Calculated properties

Formula & Symmetry & Case & Method & Remark & Result \\
\hline
HgZn3S3Se & P3m1 & +3% uniaxial strain along [1-100] & MACE-MPA-0 (machine-learned potential) & - & V/N 22.9 Å3/atom \\
WSO6 & I4/mmm & at 7.5 GPa & PBEsol & doubtful & m$_{h}$* (harmonic average over directions) 1.395 m0 \\
Al$_{3}$Mg & Cmmm & - & PBEsol & doubtful & average Fermi velocity 9.984 10⁵ m/s \\
C$_{5}$GeSn$_{6}$ & P3m1 & - & LDA & - & electronic DOS in a window of about ±0.4 eV centered on the Fermi energy 0.220 states/eV per atom \\
ordered Hg$_{0.25}$Zn$_{0.75}$S & P$\bar{4}$m2 & -2.4% biaxial strain parallel to (001) & CHGNet 0.3.0 (machine-learned potential) & - & energy difference ΔE with respect to the unstrained lattice 4.520 meV per atom; average in-plane normal stress (+ tensile, − compressive) -1.263 GPa \\
ordered Sn$_{0.125}$Si$_{0.875}$ & Pmm2 & - & PBEsol & - & bulk modulus 84 GPa \\
BiMn & P6$_{3}$/mmc & -0.75% biaxial strain parallel to (11$\bar{2}$0) & PET-OMat-S (machine-learned potential) & - & energy difference ΔE with respect to the unstrained lattice 0.767 meV per atom; average in-plane normal stress (+ tensile, − compressive) -0.689 GPa \\
SnGe2Se3 & Cm & +4.5% shear strain between [001] and [010] & GW (G0W0 from PBE) & doubtful: the step to a band edge, which was taken from another method's bands, may not hold here & computed electronic band gap 0.25 eV \\